First-principles data

r2SCAN predicts that Cu2WO6 [No. 1] has a density of 6.17 g/cm³, an energy above competing phases of 117 meV/atom and a cohesive energy of 4.90 eV/atom.

r2SCAN predicts that Lu4O5 [No. 1] has a formation energy of -3.5 eV per atom.

r2SCAN gives PdGa2O5 [No. 12] a volume of 11 Å³ per atom.

r2SCAN gives the (2 1 1) Ir4Ge3 surface [No. 220] (remark: perhaps lowered by a distortion) a surface energy of 0.1 J/m².

r2SCAN predicts that K3BaCl5 [No. 25] has a density of 2.55 g/cm³ and a cohesive energy of 3.67 eV/atom.

Experiment gives AlPO4 (berlinite, P3121) a bulk modulus of 36 GPa (single crystal, isothermal, pressure derivative assumed 4, static compression). r2SCAN gives AlPO4 [No. 9] a bulk modulus of 36 GPa.

r2SCAN predicts that Mo4CrFe3Pt8 [No. 123] has a density of 15.37 g/cm³, an energy above competing phases of 29 meV/atom, a cohesive energy of 5.67 eV/atom and a states at Fermi level of 0.56 per eV per atom.

r2SCAN gives CaNb2S6 [No. 2] a largest atomic moment of 0.28 μB, a magnetisation of 0.00 T, a size of the spin polarisation at Fermi level of 1 % and a lead of parallel spins over the best other order of -11 meV per magnetic atom.